Simulation summary

## Sr2IBr3 (space group P-4m2)
DD-PBE0 results
calculated E_gap: 5.8 eV

## trigonal O₆PbSSr (space group P312)
GGA-PBEsol results
static dielectric constant κ: 15

## orthorhombic YSF (yttrium sulfide fluoride) (space group Pnma), -3% biaxial strain in the (001) plane
r²SCAN+D3(BJ) results
static dielectric constant κ: 11

## tetragonal AsO₄V (space group I4₁/amd)
HSE06 results
calculated E_gap: 2.4 eV

## triclinic BCu₂InSe₃Te (space group P1)
HSE06 results
⟨dNN⟩ for Te: 2.284 Å

## tetragonal AlCoMn₂ (space group P4mm)
GGA-PBEsol results
remark: doubtful
calculated E_gap: 0.0 eV

## Ag2AlBSe4 (space group I-4)
LDA results
remark: doubtful
directionally averaged hole effective mass (harmonic mean): 0.696 m0

## CaSiTeO6 (space group P-6c2)
HSE06+BSE results
binding energy Eb of the lowest-energy direct exciton: 1.200 eV
lowest bright exciton energy: 4.746 eV
refractive index at 589 nm including excitonic effects: 1.890

## tetragonal AgSn₂ (space group I4/mcm)
HSE12 results
calculated E_gap: 0.0 eV

## hexagonal GeN₂PV₄ (space group P6̄m2)
HISS results
calculated E_gap: 0.0 eV

## orthorhombic Cu₂GeS₂Te (space group Imm2), -2% uniaxial strain along [010]
GGA-PBEsol results
remark: without LO-TO splitting
highest phonon wavenumber at q = 0 (without LO–TO splitting): 374 cm-1

## CrB-type yttrium monosilicide
r²SCAN results
cell volume per atom: 22 A^3/atom